First-principles data

At the MS-PBEl level, Sn at the Se position (Sn_Se) (site 2 of 2) in 4H(b)-tantalum diselenide (1 out of 24) (remark: doubtful: it includes the strain energy of another functional's geometry) shows a ΔE_sub of 2.29 eV.
According to MS-PBEl, Ga substituting for Al in HfRuCoAl [F-43m] (1 in 8) (remark: doubtful: it includes the strain energy of another functional's geometry) has a ΔE_sub of 0.48 eV.